Computed values

Crystal & Case & Method & Remark & Result \\
\hline
slab model of the tetragonal HfO$_2$ (101) surface (P42/nmc, free-standing, 5 cation layers) & indices based on a 3.6 × 3.6 × 5.2 Å unit cell, 1×2 in-plane supercell, no adsorbates & r2SCAN+rVV10 & this method missed its lab check; it may have no barrier to the lower form; only metastable & percent change in the distance between cation planes 1 and 2 with respect to the bulk (counting inward from each surface and averaging the two) -1.4 %; percent change in the distance between cation planes 2 and 3 with respect to the bulk (counting inward from each surface and averaging the two) -0.1 % \\
unsupported (100) nanosheet comprising 6 cationic layers of antipolar Pbca-ZrO$_2$ & (a, b, c) = (10.1, 5.3, 5.1) Å for indexing, 2:1 F-for-O exchange on both faces, 1 O replaced per face per 27 Å² cell & r2SCAN+rVV10 & not checked against measurements & percent change in the distance between cation planes 1 and 2 with respect to the bulk (counting inward from each surface and averaging the two) 0.7 %; percent change in the distance between cation planes 2 and 3 with respect to the bulk (counting inward from each surface and averaging the two) 0.1 %; percent change in the distance between cation planes 3 and 4 with respect to the bulk (counting inward from each surface and averaging the two) 0.0 % \\
vacuum-separated Hf$_{0.5}$Zr$_{0.5}$O$_2$ ($\bar{1}$11) slab containing 3 cation layers and constructed from the monoclinic structure (space group P21/c) & Hf and Zr on alternating planes, each surface covered with 4 H$_2$O per 44 Å² cell & r2SCAN+rVV10 & not checked against measurements & percent change in the distance between cation planes 1 and 2 with respect to the bulk (counting inward from each surface and averaging the two) -0.2 % \\